Within DD-PBE0 on HSE06 geometries, La on Hf's site next to La on Zr's site in HfZrO4 in Pc (polar orthorhombic phase, Hf and Zr in alternate (001) planes, charge -1, spin 1/2, about C1 symmetry, nucleus: La with 8 O at 2.21 to 3.02 Å, part of the defect, 4.71 Å from the atom with the most spin) (remark: this charge is never the stable one; the defect's images may have set the spin's place; the isotropic part lacks core polarization) is found to have an isotropic ¹³⁹La hyperfine coupling a of 28.5 MHz and an axial ¹³⁹La hyperfine coupling b (A∥ = a + 2b) of 15.5 MHz.

Within r2SCAN on HSE06 geometries, Hf at the Zr position complexed with La at the Zr position in monoclinic ZrO2 (charge 0, spin 1/2, about C1 symmetry, nucleus: La with 7 O at 2.25 to 2.45 Å, part of the defect, 2.38 Å from the atom with the most spin) (remark: a lower, rearranged state exists; the isotropic part lacks core polarization) is found to have an isotropic ¹³⁹La hyperfine coupling a of 130 MHz and an axial ¹³⁹La hyperfine coupling b (A∥ = a + 2b) of 40.0 MHz.

Within PBEsol on HSE06 geometries, Si at the La position complexed with an O vacancy in A-La2O3 (charge 0, spin 1/2, on the O site with 4 La at a mean 2.39 Å, about Cs symmetry, nucleus: La with 7 O at 2.33 to 2.77 Å, 3.85 Å from the atom with the most spin, mean of 2 alike) (remark: hardly checked against measurements for such a metal; this charge is never the stable one; the orbital term is left out, and may be large; the isotropic part lacks core polarization) is found to have an isotropic ¹³⁹La hyperfine coupling a of 16.7 MHz and an axial ¹³⁹La hyperfine coupling b (A∥ = a + 2b) of -0.32 MHz.